| crystal | space group | system | theory | mean atomic volume [Å³/atom] |
|---|---|---|---|---|
| CaAs2O6 | P-31m | no spin | r2SCAN+U | 11.5 |
| Ca<sub>6</sub>ZrSe<sub>8</sub> | #225 | - | r2SCAN+rVV10 | 26.8 |
| AgCu<sub>2</sub>SbTe<sub>4</sub> | #121 | - | DFT (r2SCAN) | 29.6 |
| Ca<sub>4</sub>Zr<sub>3</sub>V<sub>8</sub>WO<sub>32</sub> | #8 | - | DFT (r2SCAN) | 12.5 |